Q: What does transition-state theory on ωB97M-V//r2SCAN+rVV10 give for the reaction O-H* + AlHMe2 → O-AlHMe* + CH4 (AlHMe2 = hydridodimethylaluminium) on methylated amorphous SiO2 (a model of SiOCH), with 2.8 Si-CH3 and 1.4 OH per nm² (1.45 nm² cell, gas at 10 Pa) (remark: r2SCAN+rVV10 missed its lab check on sticking probabilities; one patch of a glass that a learned potential made; the slab may have a lower form; with estimated vibrations)?
A: The log10 of the net rate per site in s⁻¹, ignoring competing reactions (150 °C) is 4.2, the log10 of the net rate per site in s⁻¹, ignoring competing reactions (250 °C) is 3.5, the log10 of the net rate per site in s⁻¹, ignoring competing reactions (350 °C) is 2.8 and the log10 of the net rate per site in s⁻¹, ignoring competing reactions (450 °C) is 2.3.

Task: estimate the transition-state theory on r2SCAN+rVV10 result for the reaction C5H9O2* + H2 → tBuCOOH + H* at a full inhibitor layer of pivalic acid (bound by tBuCOOH + NH2* → C5H9O2* + NH3; 3.4 per nm²) on amorphous Si3N4 with 4.3 NH2 and 4.3 NH per nm² (1.16 nm² cell, gas at 10 Pa) (remark: this method missed its lab check on layers' densities and losses; a higher saddle may lie on the way; its edge-sharing tetrahedra may be unusually reactive; one patch of a glass that a learned potential made; the loss may only thin the layer; the slab has a lower form).
Answer: log10 of the net rate per site in s⁻¹, ignoring competing reactions (150 °C) -20.5, log10 of the net rate per site in s⁻¹, ignoring competing reactions (250 °C) -16.2, log10 of the net rate per site in s⁻¹, ignoring competing reactions (350 °C) -13.3 and log10 of the net rate per site in s⁻¹, ignoring competing reactions (450 °C) -11.2

Q: What does transition-state theory on rev-vdW-DF2//r2SCAN+rVV10 give for the reaction [C4H9S]* + SiH2(NEt2)2 → NEt2* + [C4H9S]SiH2(NEt2) (SiH2(NEt2)2 = bis(diethylamino)silane) at a full inhibitor layer of butanethiol (bound by BuSH → C4H9S* + ½ H2; 5.9 per nm²), less one molecule per cell, on clean Mo(110) surface (surface cell area 1.54 nm², p = 10 Pa) (remark: not checked against measurements; from a constrained structure, not a true saddle; the final products' energy is unknown; with estimated vibrations)?
A: The log10 of the net rate per site in s⁻¹, ignoring competing reactions (150 °C) is -57.6, the log10 of the net rate per site in s⁻¹, ignoring competing reactions (250 °C) is -47.3 and the log10 of the net rate per site in s⁻¹, ignoring competing reactions (350 °C) is -40.2.

Q: What does transition-state theory on rev-vdW-DF2//r2SCAN+rVV10 give for the reaction WF6 → WF5* + F* at a full inhibitor layer of bis(dimethylamino)dimethylsilane (bound by SiMe2(NMe2)2 + H* → SiC4H12N* + C2H7N; 1.8 per nm²) on non-crystalline Al2O3 with 7.2 surface OH groups per square nanometer (surface cell area 1.11 nm², p = 10 Pa) (remark: not checked against measurements; a product has no bond to the surface, and might desorb; a surface atom is drawn up, over an unknown barrier; from a constrained structure, not a true saddle; one patch of a glass that a learned potential made; other bonds change too; the slab has a lower form; the top may be a constrained point on the way into the layer; with estimated vibrations)?
A: The log10 of the net rate per site in s⁻¹, ignoring competing reactions (250 °C) is -1.2, the log10 of the net rate per site in s⁻¹, ignoring competing reactions (400 °C) is -1.0 and the log10 of the net rate per site in s⁻¹, ignoring competing reactions (550 °C) is -1.8.

Q: What does transition-state theory on optB88-vdW//r2SCAN+rVV10 give for the reaction Ta(NMe2)5 → C10H29N5Ta* + H* (by C-H scission; Ta(NMe2)5 = pentakis(dimethylamido)tantalum) on bare Ru(0001) (1.01 nm² cell, gas at 10 Pa) (remark: r2SCAN+rVV10 missed its lab check on sticking probabilities; with estimated vibrations)?
A: The log10 of the net rate per site in s⁻¹, ignoring competing reactions (150 °C) is 4.1, the log10 of the net rate per site in s⁻¹, ignoring competing reactions (250 °C) is 4.1, the log10 of the net rate per site in s⁻¹, ignoring competing reactions (350 °C) is 4.0 and the log10 of the net rate per site in s⁻¹, ignoring competing reactions (450 °C) is 3.7.

Q: What does transition-state theory on ωB97M-V//r2SCAN+rVV10 give for the reaction Hf(NMe2)4 → HfC8H24N4(H)* (in which the surface's O-H bond parts, with what it took from the surface in brackets; Hf(NMe2)4 = tetrakis(dimethylamido)hafnium) at a full inhibitor layer of butylphosphonic acid (bound by BuPO3H2 + OH* → PC4H10O3* + H2O; 3.3 per nm²) on non-crystalline HfO2 with 6.7 surface OH groups per square nanometer (surface cell area 1.19 nm², p = 10 Pa) (remark: not checked against measurements; a product has no bond to the surface, and might desorb; an unconfirmed saddle; one patch of a glass that a learned potential made; the product can fall back, so it assumes a further step that takes 1 s; with estimated vibrations)?
A: The log10 of the net rate per site in s⁻¹, ignoring competing reactions (150 °C) is -24.0, the log10 of the net rate per site in s⁻¹, ignoring competing reactions (250 °C) is -23.4 and the log10 of the net rate per site in s⁻¹, ignoring competing reactions (350 °C) is -23.0.

Q: What does transition-state theory on r2SCAN+rVV10 give for the reaction O-H* + Ru(chd)(CO)3 → O-Ru(CO)3(chd·H)* (Ru(chd)(CO)3 = tricarbonyl(1,3-cyclohexadiene)ruthenium) on hydroxylated m-ZrO2(-111), bridging OH coverage 4.5 nm⁻² (surface cell area 1.33 nm², p = 10 Pa) (remark: this method missed its lab check on sticking probabilities; a lower path may exist; the product can fall back, so it assumes a further step that takes 1 s; with estimated vibrations)?
A: The log10 of the net rate per site in s⁻¹, ignoring competing reactions (150 °C) is -18.2, the log10 of the net rate per site in s⁻¹, ignoring competing reactions (250 °C) is -15.3, the log10 of the net rate per site in s⁻¹, ignoring competing reactions (350 °C) is -13.7 and the log10 of the net rate per site in s⁻¹, ignoring competing reactions (450 °C) is -13.8.

Task: estimate the transition-state theory on optB88-vdW//r2SCAN+rVV10 result for the reaction Ru(EtCp)2 → C14H17Ru* + H* (by C-H scission, with the H going to the surface's N; Ru(EtCp)2 = bis(ethylcyclopentadienyl)ruthenium) on clean TiN(100) (surface cell area 1.16 nm², p = 10 Pa) (remark: r2SCAN+rVV10 missed its lab check on sticking probabilities; crowded by its periodic images; its electronic state is in doubt; the product can fall back, so it assumes a further step that takes 1 s; with estimated vibrations).
Answer: log10 of the net rate per site in s⁻¹, ignoring competing reactions (150 °C) -10.4, log10 of the net rate per site in s⁻¹, ignoring competing reactions (250 °C) -11.1, log10 of the net rate per site in s⁻¹, ignoring competing reactions (350 °C) -11.6 and log10 of the net rate per site in s⁻¹, ignoring competing reactions (450 °C) -12.0